Crystal & Symmetry & Case & Functional & Remark & Result \\
\hline
CoMo2W2 & Cm & (010) face, 9.4 Å film & PET-OMat-S (machine-learned potential) & - & E_surf 2.95 J m⁻² \\
YCaPS & R3m & - & DFT (r2SCAN) & - & B_0 70 GPa \\
Rb2PdO2 & Cmc21 & - & r2SCAN-L & - & electron effective mass 2.49 mₑ \\
ZrScMg & - & (100)-oriented slab, about 8 Å thick & DFT (PBEsol) & - & work function φ 3.22 eV \\
Ru6WTi5 & - & (001)-oriented slab, about 13 Å thick ({110} on the underlying cubic axes), with Rh for the outermost Ru & DFT (PBEsol) & - & theoretical band gap 0.00 eV \\
InVSe2 & P-6m2 & (11-20) surface, 8.2 Å film & DFT (LDA) & - & mean density of states in a window of roughly ±0.2 eV centred on E_F 0.622 states/eV per atom \\
AlZnMg3 & C2/m & (110) face, 8.4 Å film & HISS & doubtful: it includes the strain energy of another functional's geometry & E_surf 0.75 J m⁻² \\
Ga2Al3N3As2 & C2 & - & PET-MAD-S 1.6 (machine-learned potential) & - & Hill-averaged shear modulus G_H 72.52 GPa; Young's modulus E in the Hill approximation 182.7 GPa; max. Γ phonon freq. (computed cell) 633.0 cm-1; alloy formation enthalpy from the C2 parent compounds Ga5N3As2 and Al5N3As2 31.50 meV atom⁻¹; Poisson's ratio from the Hill-averaged bulk and shear moduli 0.260; empirically estimated Vickers hardness 10.95 GPa \\